DFT results

| crystal | space group | method | mean distance from the Mg site to its 4 nearest neighbours [Å] |
|---|---|---|---|
| PbMg3Se2Te2 | Cm | DFT (PBEsol) | 2.704 |